DFT results

Calculations on LaNi₂Si₂ (I4/mmm, #139) with MACE-MPA-0 (machine-learned potential) yield a cell volume per atom of 16.5 Å3/atom.

Calculations on CdI2-type CoBr₂ (AFM, alternating (101̄1) planes) with LDA yield a magnetization M of 0.20 μB per atom.

Calculations on B2 NiMn (lattice fixed to that of NiAl) with r2SCAN yield a N(E) within ~0.2 eV of EF of 0.523 states/eV per atom, a spin polarization ratio near the Fermi energy of -43.46 % and a maximum local spin moment of 3.794 Bohr magnetons.

With PBEsol, we obtain for HfTi2RuO8 (Pm) a N(E) within ~0.4 eV of EF of 0.341 states/eV per atom, a spin polarization ratio near the Fermi energy of -14.15 % and a maximum local spin moment of 0.261 Bohr magnetons.

Calculations on WSiC₂ (P6₃mc, #186) with MACE-MPA-0 (machine-learned potential) yield an elastic stiffness c44 of 79.90 GPa.

With PBE+D3(BJ), we obtain for TiCl₂ (P3̄m1, #164) a cell volume per atom of 19.0 Å3/atom.

With HSE06, we obtain for rutile GeO₂ (P4₂/mnm, #136) (+2% biaxial strain in (100), no Poisson relaxation) a theoretical direct gap Eg,dir of 3.028 eV. Experiment gives unstrained GeO2 (rutile, P42/mnm) a band gap of 4.68 eV.

With SevenNet-0 (machine-learned potential), we obtain for Co₃Cu₃Sn₂ (Pmm2, #25) (+2.4% uniaxial deformation along [100], cell otherwise fixed) an E_strain of 3.744 meV atom⁻¹ and a σ_uniaxial (tensile > 0) of 3.519 GPa.

With PBE, we obtain for BaSrTi₂O₆ (P4/mmm, #123) (P4/mmm-ordered, unlike-pair fraction 67%) a theoretical Eg of 1.74 eV. Experimentally, Ba0.5Sr0.5TiO3 (alloy, Pm-3m) has an optical gap of 3.2 eV (film, spin-coated at 8000 rpm on Si, annealed at 850 C, Tauc plot from reflectance).

Calculations on rhombohedral KNbO₃ (R3m, #160) (+1.6% (0001) biaxial strain) with PBE (remark: doubtful) yield a hole conductivity effective mass (directional harmonic mean) of 1.760 m_0.

With PBEsol, we obtain for HfMoSe₅ (I4mm, #107) a ρ of 4.021 g/cm³, a mean distance to the closest neighbouring atom of 2.396 angstrom, an a-axis lattice constant of 6.711 angstrom, a c-axis lattice parameter of 12.28 angstrom and an average distance from the Se site to its 2 nearest neighbors of 2.454 angstrom.

Calculations on Ba₂HfZrO₆ (P4/mmm, #123) with PBE yield a theoretical Eg of 3.29 eV.